First-principles data

r²SCAN run on non-crystalline InGaZnO4, Ga atom (bonded to 5 O; 3.39 Å from the defect) at an O vacancy holding two H (charge 0; as two H on metals; the missing O was bonded to 1 In, 1 Ga and 1 Zn; nearest metals Ga at 1.9 Å, Zn at 2.3 Å, In at 2.5 Å, Ga at 2.8 Å and Ga at 3.1 Å) (remark: such values missed their lab check; a learned potential made the glass; includes a lasting rearrangement of the glass) finished: gallium-71 quadrupolar coupling C_Q = -17.9 MHz, EFG tensor asymmetry = 0.14